| formula | case | method | remark | overall reaction energy per atom removed [eV] |
|---|---|---|---|---|
| α-AlF3(01-12) at its fivefold site | reaction Al* + 3 F* + Hacac(g) → Al vacancy + AlF2(acac)(g) + HF(g) at a top Al atom (originally bonded to 5 F), 1.92 nm² cell | RPBE//r2SCAN+rVV10 | r2SCAN+rVV10 missed its lab check on which materials etch | 2.35 |